Calculated properties

(11-20) hexagonal SnRhMn surface [P6_3/mmc] / DFT-r2SCAN / work function: 4.57 eV
(3 1 1) cubic ordered Ga0.25Al0.75Sb surface [P-43m] / r2SCAN+rVV10 / surface energy: 0.84 J/m²